| Compound | Space group | Method | mh* (harmonic average over directions) [mₑ] |
|---|---|---|---|
| KHBr2 | R-3m | LDA | 1.479 |